rock-salt AgBr (Fm-3m) was studied in DFT-PBEsol, where its calculated VBM–CBM gap equals 0.48 eV. Experiment gives it a band gap of 2.6 eV.